DFT results

formula & space group & case & method & result \\
\hline
tetradymite-type Sb$_{2}$SeTe$_{2}$ & - & isolated sheet, layer count 1 & HSE03 & EA 4.18 eV \\
NiPdGeSi (010) surface & Pmc2$_{1}$ & 11.8-Å-thick slab & DFT (LDA) & surface formation energy 1.92 J/m^2 \\
Al$_{3}$CuPt & P3m1 & neutral point defect $\mathrm{Va_{Cu}}$, 30-atom supercell, referenced to the pure elements & DFT-PBE & formation energy 0.82 eV \\
gold & - & slab model of the (111) surface, ~12 Å thick, outermost Au replaced by Ag & DFT (LDA) & average DOS within approximately ±0.2 eV of the Fermi level 0.292 states/eV per atom \\